First-principles data

DFT-HSE06 predicts that Hg on Al's site in wurtzite AlN (P63mc) (charge 0, spin 1/2, about C3v symmetry, nucleus: Al with 4 N at 1.89 to 1.90 Å, 2.78 Å from the atom with the most spin) has a ²⁷Al quadrupolar coupling constant of 1.52 MHz, an electric field gradient asymmetry parameter of 0.00, an atomic spin population (Voronoi partitioning) of -0.002 electrons and a PAW-sphere p spin population of the atom of -0.002 electrons.
r²SCAN on HSE06 geometries gives F on O's site next to Mg on Al's site in alpha-Al2O3 (R-3c) (charge +1, spin 1/2, about C1 symmetry, nucleus: Al with 6 O at 1.82 to 2.08 Å, 2.08 Å from the atom with the most spin) (remark: HSE06, which gave the structure, may spread the hole too far) a ²⁷Al quadrupolar coupling constant of 3.46 MHz and an atomic spin population (Voronoi partitioning) of -0.004 electrons.